{"formula": "Ti₈Al₂C₃N₃", "sg": "No. 164", "xc": "GGA-PBEsol", "density of states within about 0.4 eV of the Fermi level [states/eV per atom]": 0.319, "shear modulus (Hill average) [GPa]": 150.1, "Young's modulus (Hill average) [GPa]": 358.4, "elastic constant C11 [GPa]": 405.8, "elastic constant C12 [GPa]": 90.52, "elastic constant C13 [GPa]": 103.8}
{"formula": "TaW₃SSe₇", "sg": "No. 8", "case": "neutral Se monovacancy (VSe) (site 3 of 7), 24-atom cell, from the pure elements", "xc": "rev-vdW-DF2", "remark": "doubtful: it includes the strain energy of another functional's geometry", "formation energy [eV]": 2.47}
{"formula": "BaIn₂Te₄", "sg": "No. 66", "xc": "HSE", "calculated widest gap near the Fermi level [eV]": 1.751, "calculated gap between filled and empty levels [eV]": 1.751}
{"formula": "Heusler Ni₂MnSn", "case": "(110) face, 4.2 Å film", "xc": "MACE-MPA-0 (machine-learned potential)", "surface energy [J/m²]": 1.20}